Calculated properties

GGA-PBEsol run on H₄CrO₂Cl₂ in C2/m, 120° spin spiral finished: average nearest-neighbor distance ⟨dNN⟩ = 1.349 angstrom